Computed values

ZrY$_{2}$C$_{3}$ (space group I4/mmm) was studied in BEEF-vdW, where its near-Fermi-level density of states (DOS, window half-width ≈ 0.2 eV) equals 0.626 states/eV per atom.
ordered Sc$_{0.5}$In$_{0.25}$Al$_{0.25}$N (space group R3m) (under biaxial strain of +2.25% in the (0001) plane, other dimensions fixed) was studied in PET-OMAD-S (machine-learned potential), where its elastic strain energy equals 16.32 meV/atom and its average in-plane stress (tensile positive) equals 10.40 GPa.
Cd4MgSe5 (space group I-4m2) was studied in PET-OMAD-S (machine-learned potential), where its lowest zone-center optical phonon frequency (negative if imaginary) equals 32.73 1/cm.
Y$_{2}$S (space group P6$_{3}$mc) was studied in HSE06, where its E$_{form}$ equals -1.47 eV/atom.
Within PBEsol, ordered In$_{0.4}$Ga$_{0.2}$Al$_{0.4}$Sb (space group R3m) is found to have an elastic constant C$_{44}$ of 22.38 GPa, a ν$_{VRH}$ of 0.281, a Vickers hardness predicted by an empirical model of 3.724 GPa, a longitudinal wave speed c$_{L}$ in a polycrystal of 3.974 km/s, a v$_{t}$ (polycrystal) of 2.193 km/s and a Debye temperature from elastic constants of 231.2 K.
HfTaN2 (space group P63/mmc) was studied in PET-MAD-S 1.6 (machine-learned potential), where its E$_{form}$ equals -1.56 eV/atom.
Within vdW-DF3-opt1, 2H-YCuO2 (space group P63/mmc) (+1.6% biaxial strain in the (10-10) plane, other dimensions held) is found to have a calculated smallest valence-to-conduction band gap at the same k-point of 2.615 eV.
HgSnAs2 (space group I-42d) was studied in r²SCAN, where its lowest zone-center optical phonon frequency (negative if imaginary) equals 21.72 1/cm.